Simulation summary

Q: What does MACE-MPA-0+D3(BJ) (machine-learned potential) give for MgCdZn₂Te₄ (space group Pm, #6)?
A: The G_VRH is 15.34 GPa and the Hill-averaged Young's modulus is 41.34 GPa.